Simulation summary

diamond (carbon), Pt_{C} defect, charge +1, spin 1/2, about C3v symmetry, nucleus: C with 4 C at 1.50 to 1.56 Å and 1 Pt at 2.52 Å, 1.5 Å from the atom with the most spin, mean of 3 alike / HSE06 / ¹³C hyperfine tensor eigenvalue with the smallest absolute value: -16.6 MHz / intermediate-magnitude principal value of the ¹³C hyperfine tensor: -19.3 MHz / principal ¹³C hyperfine coupling constant of largest magnitude: -20.1 MHz / core-polarization contribution to the ¹³C isotropic hyperfine coupling constant: 2.03 MHz